We ran r2SCAN+rVV10 on a neutral Hf vacancy (site 3 of 3) in Hf3SSe5 (P3m1) (63-atom cell) (remark: doubtful: the moment doesn't fit the electron count, so bands are partly filled on this k-mesh) and found that its total spin moment m<sub>s</sub> of the cell is 2.366 Bohr magnetons and its largest on-site spin moment is 0.219 Bohr magnetons. We ran LDA on Sb substituting for S (next to 3 Hg and 1 Zn) in MgHgZn2S4 (P3m1) (1 in 16) (remark: doubtful: the moment doesn't fit the electron count, so bands are partly filled on this k-mesh) and found that its total spin moment m<sub>s</sub> of the cell is 0.556 Bohr magnetons and its largest on-site spin moment is 0.084 Bohr magnetons. We ran r2SCAN on Ge substituting for P in Li2PNO2 (Cmc21) (1 in 6) and found that its total spin moment m<sub>s</sub> of the cell is 1 Bohr magnetons and its largest on-site spin moment is 0.469 Bohr magnetons. When nickel at the zinc position in ordered Mg<sub>0.5</sub>Zn<sub>0.5</sub>O (P3m1) (1 in every 9 substituted) is calculated with PBEsol, the total spin moment m<sub>s</sub> of the cell is 2.018 Bohr magnetons and the largest on-site spin moment is 1.522 Bohr magnetons. When Sn substituting for Fe (site 1 of 2) in BiFe2AlO6 (R3) (1 in 8) is calculated with r2SCAN, the total spin moment m<sub>s</sub> of the cell is 4.042 Bohr magnetons and the largest on-site spin moment is 3.979 Bohr magnetons. When a neutral indium-on-antimony antisite (site 3 of 5) in ordered In<sub>0.5</sub>Al<sub>0.5</sub>As<sub>0.375</sub>Sb<sub>0.625</sub> (Cm) (simulation box of 48 atoms) is calculated with r2SCAN+D4 (remark: doubtful: the moment doesn't fit the electron count, so bands are partly filled on this k-mesh), the total spin moment m<sub>s</sub> of the cell is 1.111 Bohr magnetons and the largest on-site spin moment is 0.088 Bohr magnetons. We ran PBEsol on nitrogen at the oxygen position (site 3 of 6) in TaNbO<sub>5</sub> (Pmm2) (10% N substitution) and found that its total spin moment m<sub>s</sub> of the cell is 1 Bohr magnetons. When a neutral interstitial copper atom in 2H β-GaSe (simulation box of 32 atoms) is calculated with PBE+D3 (remark: doubtful), the total spin moment m<sub>s</sub> of the cell is 0.000 Bohr magnetons and the largest on-site spin moment is 0.000 Bohr magnetons. When a neutral aluminum vacancy defect (site 1 of 3) in ordered BeAl<sub>1.5</sub>Ga<sub>0.5</sub>O<sub>4</sub> (Pm) (simulation box of 42 atoms) is calculated with PBEsol, the total spin moment m<sub>s</sub> of the cell is 2.999 Bohr magnetons and the largest on-site spin moment is 0.774 Bohr magnetons. When a neutral Nb interstitial in YScNb2O8 (P2) (24-atom cell) is calculated with LDA (remark: doubtful: the moment doesn't fit the electron count, so bands are partly filled on this k-mesh), the total spin moment m<sub>s</sub> of the cell is 0.819 Bohr magnetons and the largest on-site spin moment is 0.170 Bohr magnetons. We ran HSE06 on a neutral indium vacancy defect in InSb-I (simulation box of 32 atoms) and found that its total spin moment m<sub>s</sub> of the cell is 3 Bohr magnetons and its largest on-site spin moment is 0.193 Bohr magnetons. When germanium at the bismuth position (site 1 of 2) in ScBi<sub>2</sub>AlO<sub>6</sub> (R3) (1 in every 6 substituted) is calculated with LDA, the total spin moment m<sub>s</sub> of the cell is 1 Bohr magnetons and the largest on-site spin moment is 0.325 Bohr magnetons.